Simulation summary

crystal & symmetry & case & theory & remark & result \\
\hline
MgAgAs-type ScAuSn & - & valence-band holes & HSE06 with spin–orbit coupling & - & Seebeck coefficient α for a doping density of 1e+18/cm³ at 900 K -29 μV K⁻¹; Seebeck coefficient α for a doping density of 1e+19/cm³ at 900 K -7 μV K⁻¹; Seebeck coefficient α for a doping density of 1e+20/cm³ at 900 K 133 μV K⁻¹; Seebeck coefficient α for a doping density of 1e+21/cm³ at 900 K 79 μV K⁻¹ \\
anhydrite III (CaSO4) & P6422 & valence-band holes & r2SCAN with spin–orbit coupling & - & Seebeck coefficient α for a doping density of 1e+18/cm³ at 900 K 810 μV K⁻¹; Seebeck coefficient α for a doping density of 1e+19/cm³ at 900 K 612 μV K⁻¹; Seebeck coefficient α for a doping density of 1e+20/cm³ at 900 K 414 μV K⁻¹; Seebeck coefficient α for a doping density of 1e+21/cm³ at 900 K 219 μV K⁻¹ \\
Al2SbAs & P-4m2 & - & r2SCAN & - & Fröhlich α for holes 0.18; electron polaron coupling constant α 0.13 \\
Mg2HgSe3 & Cc & at T = 300 K & r2SCAN+rVV10 & - & 50% thermal conductivity accumulation frequency at 100 nm grain size 51 1/cm; 90% thermal conductivity accumulation frequency at 100 nm grain size 105 1/cm \\
ordered Cd0.2Zn0.8S & P3m1 & - & r2SCAN & signs depend on the cell's orientation & SHG tensor component d33 12.7 pm/V; SHG tensor component d31 -4.96 pm/V; SHG tensor component d22 -0.95 pm/V \\
ordered Cd0.5Zn0.5Se0.5S0.5 & P3m1 & - & r2SCAN with spin–orbit coupling & The undoped crystal's own electrons and holes change the coefficient by 10 μV/K or more up to 10¹⁸ per cm³ at 900 K, and the second set's often at heavier doping and lower temperature too. Those values hang on the gap, and on giving electrons and holes the same relaxation time. r2SCAN usually makes a gap too narrow. HSE06 gives these bands a gap of 1.53 eV & intrinsic carrier concentration ni at T = 600 K 7.5e+14 per cm³; intrinsic carrier concentration ni at T = 900 K 4.5e+16 per cm³ \\
ScAlCO & R-3m & - & r2SCAN with spin–orbit coupling & The undoped crystal's own electrons and holes change the coefficient by 10 μV/K or more up to 10¹⁸ per cm³ at 600 K and up to 10¹⁹ at 900 K, and the second set's often at heavier doping and lower temperature too. Those values hang on the gap, and on giving electrons and holes the same relaxation time. r2SCAN usually makes a gap too narrow. HSE06 gives these bands a gap of 1.18 eV & intrinsic carrier concentration ni at T = 300 K 3.2e+14 per cm³; intrinsic carrier concentration ni at T = 600 K 3.5e+17 per cm³; intrinsic carrier concentration ni at T = 900 K 4.6e+18 per cm³ \\
Hf2TiPt4Sb4 & I-42m & - & r2SCAN & signs depend on the cell's orientation & Pockels coefficient r41 1.66 pm/V; Pockels coefficient r63 1.53 pm/V \\
scheelite-type LiYbF4 & - & - & r2SCAN & - & calculated minimum direct band gap 1.24 eV; calculated energy gap including spin-orbit interaction 0.90 eV \\
Ba3NF3 & P21/m & valence-band holes & r2SCAN with spin–orbit coupling & The undoped crystal's own electrons and holes change the coefficient by 10 μV/K or more up to 10¹⁸ per cm³ at 900 K, and the second set's often at heavier doping and lower temperature too. Those values hang on the gap, and on giving electrons and holes the same relaxation time. r2SCAN usually makes a gap too narrow. HSE06 gives these bands a gap of 2.27 eV & max. power factor/τ (T = 300 K) 10 ×10¹⁰ W/(m K² s); max. power factor/τ (T = 600 K) 17 ×10¹⁰ W/(m K² s); max. power factor/τ (T = 900 K) 19 ×10¹⁰ W/(m K² s) \\
KIn3Cr2O8(OH)6 & R-3m & valence-band holes & HSE06 with spin–orbit coupling & - & Seebeck coefficient α for a doping density of 1e+18/cm³ at 600 K 642 μV K⁻¹; Seebeck coefficient α for a doping density of 1e+19/cm³ at 600 K 444 μV K⁻¹; Seebeck coefficient α for a doping density of 1e+20/cm³ at 600 K 247 μV K⁻¹; Seebeck coefficient α for a doping density of 1e+21/cm³ at 600 K 72 μV K⁻¹ \\
Na2Sb2(C2O4)F6 & C2/c & - & r2SCAN & - & highest lattice vibrational frequency 1678 1/cm; highest LO phonon frequency at Γ 1678 1/cm; mean phonon frequency 390 1/cm; Debye temperature from the mean phonon frequency 749 K; largest phonon DOS gap 435 1/cm; ZPE 72.6 meV atom⁻¹ \\